Computed values

Task: estimate the r²SCAN+U shifted to the HSE06 gap result for NaCo2(SeO4)2(OH)·H2O (Cm).
Answer: refractive index at 27° from [001] at a wavelength of 589 nm 1.76, RI at 589 nm (along b) 1.77 and refractive index at 589 nm in a direction 52° from the a axis 1.82

Q: What does r²SCAN shifted to the HSE06 gap give for BiO12P4 (C2/c)?
A: The RI at 589 nm (along b) is 1.51, the refractive index at 5° from [001] at a wavelength of 589 nm is 1.25 and the refractive index at 589 nm for light polarized almost perpendicular to the bc plane is 1.96.

Q: What does r²SCAN+rVV10 shifted to the HSE06 gap give for Cs2HgBr4 (cesium tetrabromomercurate) (P21/c)?
A: The refractive index at 14° from [001] at a wavelength of 589 nm is 1.85, the refractive index at 589 nm in a direction 41° from the a axis is 1.86 and the RI at 589 nm (along b) is 1.89.

Q: What does r²SCAN+rVV10 shifted to the HSE06 gap give for C7H7BN2O (P21/c)?
A: The refractive index at 589 nm in a direction 12° from the a axis is 1.68, the refractive index at 18° from [001] at a wavelength of 589 nm is 2.06 and the RI at 589 nm (along b) is 2.07.

Task: estimate the r²SCAN+rVV10 shifted to the HSE06 gap result for LaAuS2 (C2/m).
Answer: RI at 589 nm (along b) 2.46, refractive index at 589 nm in a direction 33° from the a axis 2.52 and refractive index at 54° from [001] at a wavelength of 589 nm 2.88

Q: What does r²SCAN+U shifted to the HSE06 gap give for InGaCrF6 (C2)?
A: The refractive index at 21° from [001] at a wavelength of 589 nm is 1.59, the refractive index at 589 nm in a direction 19° from the a axis is 1.61 and the RI at 589 nm (along b) is 1.61.

Q: What does r²SCAN shifted to the HSE06 gap give for BaO6RhSb (P312)?
A: The index of refraction at 589 nm for light polarized perpendicular to the c-axis is 1.65 and the RI at 589 nm (along c) is 2.39.

Task: estimate the r²SCAN+rVV10 shifted to the HSE06 gap result for BrCl3Cs2Pb (I4mm).
Answer: index of refraction at 589 nm for light polarized perpendicular to the c-axis 1.89 and RI at 589 nm (along c) 1.85

Task: estimate the r²SCAN shifted to the HSE06 gap result for Al5C3N (P63/mmc).
Answer: index of refraction at 589 nm for light polarized perpendicular to the c-axis 2.53 and RI at 589 nm (along c) 2.70

Task: estimate the r²SCAN shifted to the HSE06 gap result for CdO8S2Sr (P-3).
Answer: index of refraction at 589 nm for light polarized perpendicular to the c-axis 1.64 and RI at 589 nm (along c) 1.66

Q: What does r²SCAN+rVV10 shifted to the HSE06 gap give for ORb6Te2 (P-3m1)?
A: The index of refraction at 589 nm for light polarized perpendicular to the c-axis is 2.05 and the RI at 589 nm (along c) is 2.09.

Task: estimate the r²SCAN shifted to the HSE06 gap result for AlBiS5Sr2 (Cmc21).
Answer: refractive index n along [100] at λ = 589 nm 2.69, RI at 589 nm (along b) 2.62 and RI at 589 nm (along c) 2.62

Q: What does r²SCAN shifted to the HSE06 gap give for ErNa3S6Y2 (C2/m)?
A: The index of refraction at 589 nm for light polarized perpendicular to the ab-plane is 2.21, the refractive index n along [100] at λ = 589 nm is 2.34 and the RI at 589 nm (along b) is 2.34.

Q: What does r²SCAN shifted to the HSE06 gap give for Nb2CoIrSn2 (Pm)?
A: The RI at 589 nm (along b) is 6.12, the refractive index at 589 nm in a direction 21° from the a axis is 6.15 and the refractive index at 31° from [001] at a wavelength of 589 nm is 6.22.

Q: What does r²SCAN+rVV10 shifted to the HSE06 gap give for SrTe2Tl2 (R-3m)?
A: The index of refraction at 589 nm for light polarized perpendicular to the c-axis is 3.60 and the RI at 589 nm (along c) is 3.45.

Q: What does r²SCAN shifted to the HSE06 gap give for ordered BaHf0.125Ti0.875O3 (I4mm)?
A: The index of refraction at 589 nm for light polarized perpendicular to the c-axis is 2.30 and the RI at 589 nm (along c) is 2.25.

Task: estimate the r²SCAN+rVV10 shifted to the HSE06 gap result for C14H9BrN4O (C2/m).
Answer: RI at 589 nm (along b) 1.56, refractive index at 589 nm in a direction 11° from the a axis 1.98 and refractive index at 10° from [001] at a wavelength of 589 nm 2.31

Q: What does r²SCAN+rVV10 shifted to the HSE06 gap give for Br4I2PuTl2 (Immm)?
A: The refractive index n along [100] at λ = 589 nm is 2.25, the RI at 589 nm (along b) is 2.33 and the RI at 589 nm (along c) is 2.50.

Q: What does r²SCAN+rVV10 shifted to the HSE06 gap give for C6H14N4O8S2 (Cc)?
A: The refractive index (589 nm, nearly ⊥ ab plane) is 1.60, the refractive index at 589 nm in a direction 3° from the a axis is 1.79 and the RI at 589 nm (along b) is 1.81.

Task: estimate the r²SCAN shifted to the HSE06 gap result for B2CaO6Sn (R-3).
Answer: index of refraction at 589 nm for light polarized perpendicular to the c-axis 1.77 and RI at 589 nm (along c) 1.69
Experiment gives B2CaO6Sn (R-3) a refractive index of 1.778 (nordenskiöldine, dolomite type, at 589 nm, in the basal plane, natural mineral) and a refractive index of 1.66 (nordenskiöldine, at 589 nm, along c).

Task: estimate the r²SCAN shifted to the HSE06 gap result for CaO6RhTe (P-31c).
Answer: index of refraction at 589 nm for light polarized perpendicular to the c-axis 2.58 and RI at 589 nm (along c) 1.76

Q: What does r²SCAN+U shifted to the HSE06 gap give for NdMnO3 (Pnma)?
A: The refractive index n along [100] at λ = 589 nm is 2.53, the RI at 589 nm (along b) is 2.39 and the RI at 589 nm (along c) is 2.63.

Q: What does r²SCAN+rVV10 shifted to the HSE06 gap give for C18H8B2N4S4 (P-1)?
A: The refractive index at 5° from [001] at a wavelength of 589 nm is 0.94, the refractive index at 589 nm for light polarized almost perpendicular to the bc plane is 2.21 and the 589 nm refractive index along an indicatrix axis inclined at 13° to b is 2.35.

Task: estimate the r²SCAN shifted to the HSE06 gap result for AlCe3S7V (P63).
Answer: index of refraction at 589 nm for light polarized perpendicular to the c-axis 2.59 and RI at 589 nm (along c) 2.60